With BEEF-vdW on rescaled rev-vdW-DF2 geometries, we obtain for subsurface interstitial O under the Al-terminated NiAl(100) surface (1.5 O atoms/nm², most stable site 2.15 to 4.3 Å deep) (remark: the same calculation in rev-vdW-DF2 missed its lab check on pure metals) a relative energy (on-surface oxygen taken as zero) of 3.31 eV.